Simulation summary

CsO in Immm, on the lattice of RbO by DFT (PBE) -> orientationally averaged effective hole mass (harmonic average) 1.302 m_0
Al₃AsP₂ in #156, +2.4% equibiaxial strain in (0001), other strain components zero by SCAN -> orientationally averaged effective hole mass (harmonic average) 0.317 m_0, E_strained − E_unstrained 15.50 meV/atom, mean in-plane stress (negative in compression) 4.678 GPa
Sn2Ge2Se3Te in Pm, -0.8% uniaxial strain along [010] by GLLB-SC -> orientationally averaged effective hole mass (harmonic average) 0.270 m_0
GaSb (gallium antimonide) by r2SCAN meta-GGA -> orientationally averaged effective hole mass (harmonic average) 0.055 m_0, melting temperature 1082 K; vs experiment: hole mass 0.39 m_e (sphalerite), melting point 712 °C (cubic)